First-principles data

Q: What does PBEsol give for HfN in P6$_3$mc?
A: The ρ is 11.12 g/cm³, the nearest-neighbor distance averaged over all atoms is 2.097 angstrom, the lattice parameter a is 3.454 angstrom, the cell parameter along the c axis is 5.564 angstrom and the d$_{min}$(Hf–any atom) is 2.097 angstrom.
Measurements on HfN (cubic, Fm-3m) find a density of 13.9 g/cm³.